- ordered Mo0.5W0.5O3 (P4mm), (1+1) SL: r²SCAN formation energy -2.2 eV/atom
- hafnium(IV) selenide (HfSe2), two-dimensional structure, bilayer, parallel stacking, Se above subsurface Se: LDA ionization energy 5.5 eV